Simulation summary

* wurtzite AlN, complex of Al-site Zn and Al-site Be, charge +1, spin 3/2, about Cs symmetry, nucleus: Al with 4 N at 1.87 to 1.92 Å, 3.79 Å from the atom with the most spin, mean of 2 alike: HSE06 (remark: a lower, rearranged state exists; a state with opposed spins is lower; the ground state is unsure; the isotropic part lacks core polarization) principal ²⁷Al hyperfine value (smallest in size) -7.78 MHz, principal ²⁷Al hyperfine value (middle in size) -8.76 MHz, principal ²⁷Al hyperfine value (largest in size) -8.87 MHz
* alpha-Al2O3 (#167), Co in an interstitial position, charge +2, spin 3/2, about Ci symmetry, nucleus: Al with 6 O at 1.82 to 1.99 Å and 1 Co at 2.25 Å, 2.25 Å from the atom with the most spin, mean of 2 alike: HSE06 (remark: the isotropic part lacks core polarization) principal ²⁷Al hyperfine value (smallest in size) -3.35 MHz, principal ²⁷Al hyperfine value (middle in size) -6.90 MHz, principal ²⁷Al hyperfine value (largest in size) -6.93 MHz